Simulation summary

SiCl4 in I-43m, no. 217 was studied in SevenNet-l3i5+D3(BJ) (machine-learned potential), where its volume equals 33.4 Å³ per atom.